Within rev-vdW-DF2, the reaction Ni(acac)2* → Ni(acac)* + acac* on Ni/Si-terminated NiSi(111) precovered with 2.6 Si per nm² (1.54 nm² cell, acac: acetylacetonate) (remark: DFT didn't follow the whole path) is found to have a length of the breaking Ni-O bond in the transition state of 2.02 Å, an absolute value of the transition-state imaginary frequency, frozen slab of 46 cm-1, a net adsorbate charge at the transition state from Bader analysis of -2.14 e and a zero-point energy correction to the forward activation energy of 0.00 eV.